Simulation summary

Zr4Co7Si6 (space group Im-3m) / DFT (r2SCAN) / mean density of states in a window of roughly ±0.4 eV centred on EF: 0.343 states/eV per atom
L12 Pd3Au (space group Pm-3m) / DFT (PBE) (remark: doubtful) / mean density of states in a window of roughly ±0.4 eV centred on EF: 1.178 states/eV per atom
Al3B3N3SbP2 (space group P-62m, no. 189) / DFT (LDA) (remark: doubtful) / mean density of states in a window of roughly ±0.4 eV centred on EF: 0.054 states/eV per atom
Nb (niobium) / DFT (PBE) / mean density of states in a window of roughly ±0.4 eV centred on EF: 1.401 states/eV per atom
Nb4C3 (space group R-3m), Si substituting for C (site 2 of 2), 1 in 12 / DFT (PBEsol) / mean density of states in a window of roughly ±0.4 eV centred on EF: 0.377 states/eV per atom
Pd2In2Bi (space group P3m1, no. 156) / DFT (PBE) / mean density of states in a window of roughly ±0.4 eV centred on EF: 0.427 states/eV per atom
CoNi3Si8 (space group Pmmm, no. 47), Zn dopant on a Ni site (site 2 of 2), 1 in 6 / LAK / mean density of states in a window of roughly ±0.4 eV centred on EF: 0.276 states/eV per atom
Pt2Si (space group I4/mmm), Ga substituting for Si, 1 in 8 / DFT (PBEsol) (remark: doubtful: the cells may differ in a second way, such as a distortion that only some of them made, so their differences needn't come from the stated change) / mean density of states in a window of roughly ±0.4 eV centred on EF: 0.350 states/eV per atom
orthorhombic palladium disulfide / DFT (LDA) / mean density of states in a window of roughly ±0.4 eV centred on EF: 0.190 states/eV per atom
ZrTiSi2 (space group P21/m, no. 11), Al dopant on a Si site (next to 2 Si, 3 Ti and 4 Zr), 25% Al / DFT (PBE) / mean density of states in a window of roughly ±0.4 eV centred on EF: 0.474 states/eV per atom
TaMoSe4 (space group P-6m2, no. 187), neutral vacant Se site (next to 3 Ta), 24-atom cell / r2SCAN+rVV10 (remark: doubtful) / mean density of states in a window of roughly ±0.4 eV centred on EF: 0.311 states/eV per atom
Pt2SSe2Te (space group P3m1, no. 156) / PBE+D3(BJ) / mean density of states in a window of roughly ±0.4 eV centred on EF: 0.299 states/eV per atom
Hf3TiC2N2 (space group R3m, no. 160), neutral vacant Hf site (site 3 of 3), 32-atom cell / DFT (PBEsol) / mean density of states in a window of roughly ±0.4 eV centred on EF: 0.180 states/eV per atom
Cu2GeSe3 (space group Cm), In substituting for Ge, 1 in 5 / DFT (PBEsol) / mean density of states in a window of roughly ±0.4 eV centred on EF: 0.231 states/eV per atom
W3MoSi8 (space group P2/m, no. 10) / DFT (PBEsol) / mean density of states in a window of roughly ±0.4 eV centred on EF: 0.128 states/eV per atom
HfZrCrN3 (space group P3m1, no. 156), Al dopant on a Cr site, 1 in 6 / DFT (PBE) / mean density of states in a window of roughly ±0.4 eV centred on EF: 0.301 states/eV per atom / spin polarisation near the Fermi level: -1.91 % / largest local spin magnetic moment μ_spin: 1.936 μB
BaFe2Al9 (space group P6/mmm), Au substituting for Fe, 25% Au / DFT (PBEsol) / mean density of states in a window of roughly ±0.4 eV centred on EF: 0.346 states/eV per atom
TiPt3SSe7 (space group Pm, no. 6), Cl dopant on a Se site (site 2 of 7), 1 in 14 / DFT (PBE) (remark: doubtful) / mean density of states in a window of roughly ±0.4 eV centred on EF: 0.256 states/eV per atom
SnSiGe2 (space group R3m), Bi substituting for Sn, under +3% of biaxial strain in the (0001) plane ({111} on the underlying cubic axes), 1 in 7 / DFT (PBE) / mean density of states in a window of roughly ±0.4 eV centred on EF: 0.148 states/eV per atom
AgCuIn4 (space group I422, no. 97), Pt dopant on an Ag site, 1 in 4 / DFT (PBEsol) / mean density of states in a window of roughly ±0.4 eV centred on EF: 0.371 states/eV per atom
HfTiGe2 (space group Amm2, no. 38), Zr dopant on a Hf site, 25% Zr / DFT (PBE) / mean density of states in a window of roughly ±0.4 eV centred on EF: 0.530 states/eV per atom
hexagonal niobium diboride, C dopant on a B site, under +1.2% of biaxial strain in the (0001) plane, 25% C / DFT (r2SCAN) / mean density of states in a window of roughly ±0.4 eV centred on EF: 0.381 states/eV per atom
TiMoCoAl5 (space group P4/mmm, no. 123), Sc dopant on a Mo site, 1 in 4 / DFT (PBE) (remark: doubtful) / mean density of states in a window of roughly ±0.4 eV centred on EF: 0.644 states/eV per atom / spin polarisation near the Fermi level: 6.41 % / total spin magnetic moment of the cell: 1.512 μB / largest local spin magnetic moment μ_spin: 1.052 μB
As4P (space group Cm), Sb substituting for As (site 3 of 8), 1 in 24 / DFT (LDA) / mean density of states in a window of roughly ±0.4 eV centred on EF: 0.151 states/eV per atom
W2AuAl5 (space group P4/mmm, no. 123), neutral vacant Au site, 32-atom cell / DFT (PBE) / mean density of states in a window of roughly ±0.4 eV centred on EF: 0.308 states/eV per atom
IrRu3 (space group Imm2, no. 44) / DFT (PBEsol) / mean density of states in a window of roughly ±0.4 eV centred on EF: 0.821 states/eV per atom / direction-averaged ωp: 8.290 eV / ⟨ρλ⟩ (orientational average): 4.922 10⁻¹⁶ Ω m² / ΔE_mix vs. P63/mmc Ru and P63/mmc Ir: -62.08 meV atom⁻¹
GePb2 (space group I-4m2), neutral Ge-on-Pb antisite (next to 2 Ge and 2 Pb), 30-atom cell / optB88-vdW / mean density of states in a window of roughly ±0.4 eV centred on EF: 0.303 states/eV per atom
CoCuSi2 (space group Pmc21, no. 26), Pt dopant on a Co site, 25% Pt / DFT (LDA) / mean density of states in a window of roughly ±0.4 eV centred on EF: 0.324 states/eV per atom
TaW2MoS8 (space group P3m1, no. 156), neutral interstitial Ta, 36-atom cell / optB88-vdW / mean density of states in a window of roughly ±0.4 eV centred on EF: 0.335 states/eV per atom
tetragonal chromium monoboride (space group I41/amd, no. 141), (110) surface plane, 6.1 Å film / DFT (PBEsol) / mean density of states in a window of roughly ±0.4 eV centred on EF: 0.691 states/eV per atom
Ga4AlN3P2 (space group R3m, no. 160), Si dopant on a N site (next to 1 Al and 3 Ga), 11.1% Si / DFT (PBEsol) (remark: doubtful) / mean density of states in a window of roughly ±0.4 eV centred on EF: 0.128 states/eV per atom
VPtSi (space group F-43m, no. 216) / DFT (LDA) / mean density of states in a window of roughly ±0.4 eV centred on EF: 0.893 states/eV per atom